Computed values

GeBi2Te4 (R-3m), In substituting for Bi, 1 in 8 / r²SCAN+rVV10 / a-axis length: 4.318 Å / c-axis lattice parameter: 41.83 Å / average nearest-neighbor distance at the 6-coordinate dopant site: 3.041 Å / relative change in volume per atom: -1.107 %
MnZnGa4O8 (F-43m) / hybrid DFT (HSE06) / calculated band-gap energy: 2.86 eV
AgCd2AlS4 (I-42m), Hg substituting for Al, 1 in 4 / hybrid DFT (HSE06) (remark: doubtful) / net magnetic moment of the simulation cell (spin only): 1 μ_B
Ba4Ca5Se3Te6 (C2) / hybrid DFT (HSE06) / volumetric mass density: 4.595 g cm⁻³ / nearest-neighbor distance averaged over all atoms: 3.137 Å / a-axis length: 8.047 Å / b: 13.86 Å / c-axis lattice parameter: 11.36 Å / cell angle beta (conventional cell): 90.65 deg
MgC2 (P4_2/mnm), Ir_Mg, 1 out of 16 / DFT (LDA) / net magnetic moment of the simulation cell (spin only): 0.998 μ_B / highest spin magnetic moment among all atomic sites: 0.704 μ_B
NaZr2VF11 (C2/m) / DFT (r2SCAN) / highest spin magnetic moment among all atomic sites: 2.400 μ_B
W2TiMoS8 (P3m1), neutral H_i, relative to the pure elements, supercell of 48 atoms / HSE06+D3(BJ) (remark: doubtful: it includes the strain energy of another functional's geometry) / ΔEf: 0.10 eV
(100)-oriented LuAg4 surface (I4/m), 9.9 Å thin film / vdW-DF / near-Fermi-level density of states (DOS, window half-width ≈ 0.2 eV): 0.483 states/eV per atom
VOF2 (P2_1/c), Cl_O, 1 out of 8 / hybrid DFT (HSE06) / calculated HOMO-LUMO energy gap ΔEHL: 3.176 eV / net magnetic moment of the simulation cell (spin only): 9 μ_B / highest spin magnetic moment among all atomic sites: 1.587 μ_B
LaY3Ni14 (R3m) / MACE-MPA-0 (machine-learned potential) / mean atomic volume: 14.5 Å³ per atom
Ti2NiAl (I4/mmm), (100) surface, 8.2 Å film / DFT (LDA) / work function Φ: 4.14 eV
KInO2 (R-3m), Al_In, 1 out of 7 / DFT (r2SCAN) / a-axis length: 3.258 Å / c-axis lattice parameter: 18.28 Å / average nearest-neighbor distance at the 6-coordinate dopant site: 2.013 Å / relative change in volume per atom: -3.276 %